Simulation summary

1. low-cristobalite SiO2 (101) facet terminated by single silanols at 4.9/nm², adsorbed product of the step O-Hf(C5H5)(NMe2)2* + H2 → O-HfH(C5H5)(NMe2)* + HNMe2 (earlier: HfCp(NMe2)3 binds at O-H and loses NMe2 as HNMe2), coverage 0.61 per nm²: r2SCAN on r2SCAN+rVV10 geometries (remark: the product may have lower forms) shift of the vacuum level by the adsorbate (relative to the adsorbate-free surface) -0.53 eV